DFT results

With PBEsol, we obtain for Ti5Ga3 [Cmmm] an incompressibility of 128 GPa.